Simulation summary

With PET-MAD-S 1.6 (machine-learned potential), we obtain for Na2BaP2 (space group I4/mmm) a C44 of 32.11 GPa, a νH of 0.170, a longitudinal sound velocity vl (polycrystalline) of 4.935 km s⁻¹, a polycrystalline transverse sound velocity of 3.113 km s⁻¹ and a Debye temperature (elastic) of 350.4 K.